DFT results

half-Heusler TiPtGe, (331) surface plane
functional: r2SCAN
remark: may be polar
E$_{surf}$: 2.1 J m⁻²

Sr2La2Mg2TaSbO12 (P1), (010) surface
functional: r2SCAN
E$_{surf}$: 1.5 J m⁻²

NaPtGa$_{2}$ (Pnma, No. 62), (210) surface plane
functional: r2SCAN+rVV10
E$_{surf}$: 1.0 J m⁻²

W$_{2}$NiRu (I4/mmm, No. 139), (112) surface plane, nonmagnetic calculation
functional: r2SCAN
E$_{surf}$: 2.9 J m⁻²

CaFeMoSb$_{2}$(PO$_{4}$)$_{6}$ (R3, No. 146), (01$\bar{1}$2) surface plane
functional: r2SCAN+U
E$_{surf}$: 0.9 J m⁻²

Sc$_{2}$MnAl$_{3}$ (R$\bar{3}$m, No. 166), (21$\bar{3}$1) surface plane
functional: r2SCAN
E$_{surf}$: 1.6 J m⁻²

TaPd$_{9}$In$_{2}$ (P4/mmm, No. 123), (112) surface plane
functional: r2SCAN
E$_{surf}$: 1.7 J m⁻²

Ni$_{7}$AlP (Pmmm, No. 47), (115) surface plane, nonmagnetic calculation
functional: LDA
E$_{surf}$: 2.2 J m⁻²

Co$_{3}$Si (Cmcm, No. 63), (001) surface plane
functional: r2SCAN
E$_{surf}$: 2.4 J m⁻²

Be$_{2}$InTaN$_{4}$ (I$\bar{4}$2m, No. 121), (110) surface plane
functional: r2SCAN+rVV10
E$_{surf}$: 1.5 J m⁻²

WC-type zirconium monotelluride, (0001) surface plane
functional: r2SCAN
E$_{surf}$: 1.4 J m⁻²

Ac$_{2}$MgZrTe$_{6}$ (P2$_{1}$/c, No. 14), (100) surface plane
functional: r2SCAN+rVV10
E$_{surf}$: 0.6 J m⁻²

CoNi2 (Cmcm), (010) surface
functional: r2SCAN
E$_{surf}$: 2.3 J m⁻²

KSn$_{2}$I$_{4}$Br (P2$_{1}$/c, No. 14), (010) surface plane
functional: r2SCAN
E$_{surf}$: 0.1 J m⁻²

Hf (P6/mmm), (20-21) surface
functional: r2SCAN
E$_{surf}$: 2.0 J m⁻²

BaCa2O3 (P-3m1), (10-11) surface
functional: r2SCAN
E$_{surf}$: 0.6 J m⁻²

Pt$_{11}$Ge$_{6}$ (Amm2, No. 38), (111) surface plane
functional: r2SCAN
E$_{surf}$: 1.2 J m⁻²

InGaN2 (Pna21), (100) surface
functional: r2SCAN+rVV10
E$_{surf}$: 1.8 J m⁻²

Hg$_{2}$Mn$_{2}$O$_{7}$ (Fd$\bar{3}$m, No. 227), (211) surface plane
functional: r2SCAN
E$_{surf}$: 0.6 J m⁻²

AgZnGaS$_{3}$ (C222$_{1}$, No. 20), (130) surface plane
functional: r2SCAN
E$_{surf}$: 0.5 J m⁻²

inverse perovskite Ba$_{3}$SiO, (120) surface plane
functional: r2SCAN
remark: perhaps lowered by a distortion
E$_{surf}$: 0.6 J m⁻²

Ca$_{3}$Mg$_{2}$Te$_{5}$ (P6$_{3}$/mmc, No. 194), (10$\bar{1}$7) surface plane
functional: r2SCAN+rVV10
E$_{surf}$: 0.7 J m⁻²

Ta3Ir4Al2Sb3 (Fmm2), (112) surface
functional: r2SCAN+rVV10
remark: may be polar
E$_{surf}$: 2.2 J m⁻²

monoclinic TcGa31Sn8Sb16Te7I (No. 8), (11-1) surface
functional: r2SCAN+rVV10
remark: may be polar
E$_{surf}$: 0.6 J m⁻²

FeIrAl$_{2}$ (Fm$\bar{3}$m, No. 225), (311) surface plane
functional: r2SCAN
E$_{surf}$: 2.2 J m⁻²

NbSbO$_{5}$ (Cc, No. 9), (010) surface plane
functional: r2SCAN
E$_{surf}$: 1.2 J m⁻²

BaZn3S4 (P3121), (10-10) surface
functional: r2SCAN+rVV10
E$_{surf}$: 0.7 J m⁻²

LiLu$_{2}$CuSe$_{4}$ (Pm, No. 6), (201) surface plane
functional: r2SCAN+rVV10
E$_{surf}$: 0.6 J m⁻²

Mg$_{2}$MnN$_{2}$ (Ibam, No. 72), (101) surface plane
functional: r2SCAN+rVV10
E$_{surf}$: 1.6 J m⁻²

Pr$_{3}$Nd$_{2}$Ge$_{3}$ (P6$_{3}$/mcm, No. 193), (10$\bar{1}$0) surface plane
functional: r2SCAN
E$_{surf}$: 1.0 J m⁻²

Zr$_{3}$Ta$_{2}$Zn$_{3}$C (P6$_{3}$/mcm, No. 193), (11$\bar{2}$1) surface plane
functional: PBEsol
E$_{surf}$: 2.3 J m⁻²

ZnNb$_{35}$O$_{36}$ (Pmmm, No. 47), (001) surface plane
functional: r2SCAN
E$_{surf}$: 1.0 J m⁻²